Calculated properties

1. α-quartz SiO2(0001) with 9.7 F per nm², etch step (*O)SiF3 + F(g) → *O• + SiF4(g) (F• breaking the last Si-O back bond, from the Si side; once the site has reacted with 1 HF), 1.44 nm² cell: transition-state theory on HSE06-D3(BJ)//r²SCAN+rVV10 (remark: this method missed its lab check on barriers; semilocal DFT tends to lower or remove radicals' barriers) log10(rate/s⁻¹) per free site, from the gas at 1 Torr and 25 °C -3.4, log10(rate/s⁻¹) per free site, from the gas at 1 Torr and 250 °C -0.3, log10(rate/s⁻¹) per free site, from the gas at 1 Torr and 600 °C 1.5